DFT results

Ti4InGe7 in I-4m2, tetragonal by r2SCAN meta-GGA → ΔEf -0.4 eV/atom
YCu4As2 in P42/mnm, tetragonal by r2SCAN meta-GGA → ΔEf -0.5 eV/atom
Zr3NbV8 in R3m by r2SCAN meta-GGA (remark: elastically unstable) → volumetric mass density 6.50 g/cm³
BaSrBi in P4/nmm, tetragonal by r2SCAN+rVV10 → DOS at EF 0.037 per eV per atom
AgSi23 in Pm-3n by r2SCAN meta-GGA → 4d orbital population per Ag atom (occupied states) 9.9, mean energy of the filled silver 4d states measured from the Fermi level -4.56 eV, 3p orbital population per Si atom (occupied states) 2.8, mean energy of the filled silicon 3p states measured from the Fermi level -3.90 eV
KCrHfS4 in P2/m, monoclinic by r2SCAN meta-GGA → effective mass of holes in the a direction 0.38 m0, effective mass of holes in the b direction 1.1 m0
Ca2ScWO6 in C2/m by r2SCAN+U → minimum W–O interatomic distance 1.92 angstrom, minimum Sc–O interatomic distance 2.07 angstrom, minimum Ca–O interatomic distance 2.36 angstrom
Cs11Tl6Cl29 in C2/m, monoclinic by r2SCAN+rVV10 → E_above_hull 0.0 meV/atom, cohesive energy of the solid 3.03 eV/atom, volumetric mass density 4.28 g/cm³, energy of formation including the spin-orbit interaction -1.701 eV/atom
Ra4CmIr3O12 in C2/m by r2SCAN meta-GGA → DOS at EF 0.30 per eV per atom
VMo2Pd8 in C2/m, monoclinic by r2SCAN meta-GGA → avg. Bader vol. (V) 10.2 Å^3, avg. Bader vol. (Mo) 13.7 Å^3, avg. Bader vol. (Pd) 15.7 Å^3
Sr2HfS4 in Pbam, orthorhombic by r2SCAN+rVV10 → stiffness matrix element C11 105 GPa, stiffness matrix element C12 46.5 GPa, stiffness matrix element C13 36.1 GPa, stiffness matrix element C22 79.4 GPa, stiffness matrix element C23 41.6 GPa, stiffness matrix element C33 115 GPa
clinopyroxene CaZnGe2O6 by r2SCAN meta-GGA → stiffness matrix element C46 8.8 GPa
Y2IrPdC in P4/mmm, tetragonal by r2SCAN meta-GGA → imaginary part of the interband dielectric function at 0.5 eV 25, imaginary part of the interband dielectric function at 0.75 eV 28, imaginary part of the interband dielectric function at 1 eV 18, imaginary part of the interband dielectric function at 1.25 eV 14, imaginary part of the interband dielectric function at 1.5 eV 14, imaginary part of the interband dielectric function at 2 eV 13
LaSiF7 in P21/m, monoclinic by r2SCAN meta-GGA → 2p orbital population per F atom (occupied states) 5.6, normalized first moment of the occupied F 2p projected density of states about the VBM -1.81 eV
Ag2TiSnS4 in Pmn21, orthorhombic by r2SCAN meta-GGA → average Ag Bader charge 0.46 e, average Ti Bader charge 1.78 e, average Sn Bader charge 1.13 e, average S Bader charge -0.96 e
Rb2GaCrF6 in Fm-3m, cubic by r2SCAN+U → E_above_hull 92 meV/atom, volumetric mass density 4.05 g/cm³